According to r²SCAN, MoPO5 in C2/c (pressure: 8 GPa) has a volume change of -10.35 %. At the r²SCAN+D3(BJ) level, C20H14F4O4 in P-1 (pressure: 0.5 GPa) shows a volume change of -4.091 %. At the r²SCAN level, Ti4N3 in I4/mmm (pressure: 10 GPa) shows a volume change of -3.714 %. According to r²SCAN+D3(BJ), Hf2Zr2NbS10 in P3m1 (pressure: 1.5 GPa) has a volume change of -3.771 %. According to r²SCAN, Sn5SSe3Te in I4mm (pressure: 0.5 GPa) has a volume change of -1.246 %. At the HSE06+D3 level, CSe2 in P42/mnm (at 1 GPa) shows a volume change of -18.33 %. According to r²SCAN, Ge5Si2 in R3m (at 4.5 GPa) has a volume change of -4.920 %. At the PBEsol level, SrMnP in P4/nmm (pressure: 4.5 GPa) shows a volume change of -8.796 %. According to r²SCAN, Sc4RuCo in I422 (at 8 GPa) has a volume change of -7.043 %. According to r²SCAN+D3(BJ), C6H16ClN in P31c (pressure: 2 GPa) has a volume change of -10.30 %. According to r²SCAN, Zr8Cu2AsP in P4/m (pressure: 20 GPa) has a volume change of -11.90 %. According to r²SCAN, Ni2Pd4Cu3In3 in P3m1 (pressure: 6 GPa) has a volume change of -3.553 %. At the PBEsol level, Ni2MnGa in I4/mmm (at 5 GPa) shows a volume change of -2.541 %. According to r²SCAN, Ti3Nb2V2N7 in R3m (pressure: 5 GPa) has a volume change of -1.551 %. At the r²SCAN level, BaAl2SnO6 in P4/mmm (pressure: 8 GPa) shows a volume change of -3.878 %. According to HSE06, Pb4SnSe5 in R-3m (at 3 GPa) has a volume change of -5.120 %. At the HSE06 level, reidite (zirconium(IV) silicate) in I41/a (pressure: 12 GPa) shows a volume change of -4.280 %. At the r²SCAN+D3(BJ) level, 6R-TaSe2 in R3m (at 1.5 GPa) shows a volume change of -3.254 %. According to r²SCAN, Ta5CN4 in R-3m (at 3 GPa) has a volume change of -0.879 %. According to r²SCAN, Ti4SnC2Se in P-6m2 (pressure: 20 GPa) has a volume change of -9.821 %. According to HSE06, Ga3Al5PAs7 in R3m (pressure: 3 GPa) has a volume change of -3.637 %. According to r²SCAN, Ag3CuBr8 in R-3m (pressure: 2 GPa) has a volume change of -4.021 %. At the r²SCAN level, AgNiIn2 in P3m1 (pressure: 16 GPa) shows a volume change of -13.89 %. According to r²SCAN, Fe4CoSn2 in R-3m (pressure: 12 GPa) has a volume change of -7.191 %. At the r²SCAN level, Pb5Sn2Se2Te5 in R3m (pressure: 2 GPa) shows a volume change of -3.952 %. At the r²SCAN+D3(BJ) level, C7H8Se in P21 (pressure: 2 GPa) shows a volume change of -12.66 %. At the PBEsol level, Ti2WPt3 in P3m1 (pressure: 6 GPa) shows a volume change of -2.453 %. According to HSE06, Ca4Ti3O10 in I4/mmm (pressure: 5 GPa) has a volume change of -2.651 %. According to r²SCAN, HfZrTi6Mn4 in I4/mmm (pressure: 10 GPa) has a volume change of -6.175 %. At the PBEsol level, Pt3Mn4 in R3 (pressure: 10 GPa) (remark: not the ground state; doubtful: the cells may be in different spin or electronic states, so their differences needn't come from the stated change) shows a volume change of -13.52 %. According to r²SCAN, Nb7Ni6 in R-3m (pressure: 20 GPa) has a volume change of -7.732 %. At the HSE06 level, Ga4Al3As7 in R3 (pressure: 4 GPa) shows a volume change of -4.720 %.